Calculated properties

r2SCAN+rVV10 predicts that YTe2 [P4/nmm] has an incompressibility of 65 GPa.
r2SCAN gives MgAl₂Si₄C₆ [P3̄m1, No. 164] an incompressibility of 187 GPa.
r2SCAN predicts that Mg₃Zr₉C₂N₁₀ [Cmmm, No. 65] has an incompressibility of 238 GPa.
r2SCAN+rVV10 predicts that HgGeTe [P3m1, No. 156] has an incompressibility of 24 GPa.
r2SCAN+rVV10 gives plumbous fluoride [Fm3̄m, No. 225] an incompressibility of 81 GPa. In the lab, it shows a bulk modulus of 61 GPa (fluorite, mean cation polyhedral modulus, equals crystal's by symmetry).
r2SCAN gives Sn₃Ge₅Si₂O₂₀ [P2, No. 3] an incompressibility of 246 GPa.
r2SCAN+rVV10 predicts that CsDyZnTe₃ [Cmcm, No. 63] has an incompressibility of 23 GPa.
r2SCAN gives BaRuO4 [P21/c] an incompressibility of 49 GPa.
r2SCAN+U predicts that KAlV3O8 [Cm] has an incompressibility of 160 GPa.
r2SCAN+rVV10 predicts that calcium metaborate [Pbcn, No. 60] has an incompressibility of 88 GPa.
r2SCAN predicts that Nb₂B [Cmcm, No. 63] has an incompressibility of 221 GPa.
r2SCAN predicts that Lu₂Sn₄O₇ [P2₁, No. 4] has an incompressibility of 32 GPa.
r2SCAN gives CsRb₅BaSi₈O₂₀ [Pm, No. 6] an incompressibility of 38 GPa.
r2SCAN gives lanthanum(III) selenite [Pnma, No. 62] an incompressibility of 62 GPa.
r2SCAN+rVV10 gives Ba2CdTe3 [Pnma] an incompressibility of 33 GPa.
r2SCAN predicts that lanthanum oxide iodide [P4/nmm, No. 129] has an incompressibility of 23 GPa.